wurtzite AlN with 8.33% B and 8.33% Y on the cation sublattice, stress-free, one quasi-random Al40B4Y4N48 cell, lowest unconstrained path found for polarization reversal in 48 formula units by r²SCAN+rVV10 (remark: not checked against measurements) => polarisation switching barrier 71.9 meV per formula unit
wurtzite GaN with Li on 4.17% of the cation sites and Nb on 4.17% of the cation sites, stress-free, one quasi-random Ga44Li2Nb2N48 cell, uniform polarization reversal through the layered hexagonal structure by r²SCAN+rVV10 (remark: not checked against measurements) => polarisation switching barrier 383.1 meV per formula unit, ΔE(reversed − initial), same dopant site occupancy 2.7 meV per formula unit, Ps = ΔP/2 along the c axis 132.2 μC/cm2
Mn-doped wurtzite ZnO with Mn on 4.17% of cation sites, stress-free, one quasi-random Zn46Mn2O48 cell, uniform polarization reversal through the layered hexagonal structure by HSE06 on r²SCAN+rVV10 geometries (remark: not checked against measurements; a structure has almost no gap, so the k-mesh may be too coarse) => polarisation switching barrier 126.8 meV per formula unit
Sn-substituted Pca2₁ ZrO2, 6.25% of cation sites, (111) film at 0% biaxial strain, one quasi-random Zr30Sn2O64 cell, uniform polarization reversal through the tetragonal structure by DFT (LDA) (remark: not checked against measurements) => polarisation switching barrier 36.5 meV per formula unit, ΔE(reversed − initial), same dopant site occupancy 0.8 meV per formula unit, Ps = ΔP/2 along the c axis 55.0 μC/cm2
6.25 cat% Al-doped polar orthorhombic ZrO2 (Pca21) with charge-compensating vacancies on 1.56% of the oxygen sites and dopants sequentially filling neighboring cation layers perpendicular to the c axis, stress-free, Zr30Al2O63 cell, uniform polarization reversal with the polar and spacer layers swapping roles by HSE06 on r²SCAN+rVV10 geometries (remark: not checked against measurements) => polarisation switching barrier 31.7 meV per formula unit
wurtzite GaN with Be on 16.7% of the cation sites and Si on 16.7% of the cation sites, stress-free, one quasi-random Ga32Be8Si8N48 cell, lowest unconstrained path found for polarization reversal in 48 formula units by r²SCAN+rVV10 (remark: not checked against measurements) => polarisation switching barrier 104.0 meV per formula unit
charge-compensated Gd/Si co-doped polar orthorhombic HfO2 (Pca2_1) with Gd on 12.5% and Si on 6.25% of cation sites and vacancies on 3.12% of O sites, stress-free, one quasi-random Hf26Gd4Si2O62 cell, lowest unconstrained path found for polarization reversal in 32 formula units by r²SCAN+rVV10 (remark: not checked against measurements; the polar phase is strongly distorted; the path passes a structure below both polar states) => polarisation switching barrier 22.4 meV per formula unit
polar o-ZrO2 co-doped on the cation sublattice with Si (3.12%) and Ce (3.12%), stress-free, one quasi-random Zr30SiCeO64 cell, lowest unconstrained path found for polarization reversal in 32 formula units by r²SCAN+rVV10 (remark: not checked against measurements; the path passes a structure below both polar states; its saddle is one of uniform reversal) => polarisation switching barrier 2.6 meV per formula unit
polar Pca2₁ phase of Hf0.5Zr0.5O2 with 6.25 cat.% Ca and compensating vacancies on 3.12% of O sites, (001) film at 0% biaxial strain, one quasi-random Hf15Zr15Ca2O62 cell, lowest unconstrained path found for polarization reversal in 32 formula units by DFT-r2SCAN (remark: not checked against measurements; the path passes a structure below both polar states) => polarisation switching barrier 30.5 meV per formula unit
polar o-HfO2 co-doped on the cation sublattice with Sc (12.5%) and W (6.25%), stress-free, one quasi-random Hf26Sc4W2O64 cell, uniform polarization reversal with the polar and spacer layers swapping roles by HSE06 on r²SCAN+rVV10 geometries (remark: not checked against measurements; may be too low, as this method's own top may lie elsewhere; another path to the same state is lower) => polarisation switching barrier 13.3 meV per formula unit
polar o-Hf0.5Zr0.5O2 co-doped on the cation sublattice with Mg (3.12%) and W (3.12%), stress-free, one quasi-random Hf15Zr15MgWO64 cell, uniform polarization reversal through the tetragonal structure by DFT (LDA) (remark: not checked against measurements; the tetragonal structure is no minimum here, so the path may pass by others) => polarisation switching barrier 50.4 meV per formula unit, ΔE(reversed − initial), same dopant site occupancy 0.3 meV per formula unit, Ps = ΔP/2 along the c axis 56.2 μC/cm2
Gd-doped wurtzite GaN with Gd on 33.3% of cation sites, (0001) film at +1% biaxial strain, one quasi-random Ga32Gd16N48 cell, lowest unconstrained path found for polarization reversal in 48 formula units by HSE06 on r²SCAN+rVV10 geometries (remark: not checked against measurements) => polarisation switching barrier 42.1 meV per formula unit